First-principles data

Crystal & Space group & Case & Method & Remark & Result \\
\hline
Mo$_{3}$Al & Pm-3n, no. 223 & C at an interstitial site, minimum-energy position, 4 Mo and 2 Al around C, diamond as the C reservoir & r²SCAN & not checked against measurements & dissolution energy neglecting zero-point vibrations 2.57 eV \\
tungsten carbide (WC) & P-6m2, no. 187 & Cd incorporated on the C sublattice, chemical-potential range limited by precipitation of the pure elements or by vacancies forming spontaneously, without other compounds as competing phases & PBEsol on r²SCAN geometries & not checked against measurements & heat of solution of bulk cadmium at the W-rich limit 10.52 eV; heat of solution of bulk cadmium at the C-rich limit 11.01 eV \\
iridium monosilicide (IrSi) & Pnma, no. 62 & Zn at an interstitial site & optB86b-vdW on r²SCAN geometries & not checked against measurements & E$_{sol}$(Zn) vs. bulk Zn 2.06 eV \\
an extra Zn atom in amorphous Ru37Ta37N26 & - & relaxed from the largest voids, mean over sites & PBEsol on r²SCAN geometries & not checked against measurements; a learned potential made the glass & E$_{sol}$ vs. bulk Zn 0.94 eV \\
Mo2C & Pbcn & Sc on Mo's site, rich limits set by the pure elements or spontaneous vacancies, ignoring other compounds & PBEsol on r²SCAN geometries & not checked against measurements & heat of solution of bulk scandium at the Mo-rich limit -0.85 eV; heat of solution of bulk scandium at the C-rich limit -1.15 eV \\
single interstitial Bi atom in a-W$_{39}$Si$_{23}$N$_{38}$ & - & relaxed from the largest voids, site-averaged & r²SCAN & not checked against measurements; a learned potential made the glass; an estimate, as the glass settled further at some sites; the glass settled further at some sites & E$_{sol}$ vs. bulk Bi 2.29 eV \\
Ti$_{2}$AlC & P6$_{3}$/mmc, no. 194 & Ga incorporated on the C sublattice & optB86b-vdW on r²SCAN geometries & not checked against measurements & heat of solution of gallium (references: bulk Ga, diamond-phase carbon) 4.80 eV \\
vanadium aluminum carbide (V$_{2}$AlC) & P6$_{3}$/mmc, no. 194 & Cd incorporated on the vanadium sublattice & RPBE on r²SCAN geometries & not checked against measurements & solution energy of Cd relative to bulk Cd and bulk V 3.91 eV \\